crystal	symmetry	system	functional	calculated band gap [eV]
RhSc2AlS6	R-3, #148	-	r2SCAN meta-GGA	0.84
ordered NbGe0.5Sn0.5	R-3m, #166	lattice parameters set to Pb2GeSn values	TM	0.00
Rb3Bi3Te2SSe3	Cm, #8	-	DD-RSH-CAM	1.69
CdAlPSe	R3m, #160	-	mBJ	2.45
KNO3	R3m	-	HSE06 hybrid DFT	5.12
ordered In0.75Al0.25Sb0.75As0.25	Cm, #8	-	HSE06 hybrid DFT	0.67
AgHS	Aem2, #39	+1.5% equibiaxial strain in (100)	LC-ωPBE	7.94
Mn3FeNi2	P4/mmm, #123	-3% equibiaxial strain in (110)	BLYP	0.00